DFT results

crystal; system; functional; remark; last normal stress before it first gives way [GPa]
the Σ3 (111)[1-10] symmetric tilt grain boundary in fcc Au; pulled along its normal at 0 K with the lateral lattice held, 12-site bicrystal 2.9 Å across at its narrowest with boundaries 14 Å apart, 450 eV cutoff; r²SCAN; not checked against measurements; 10.6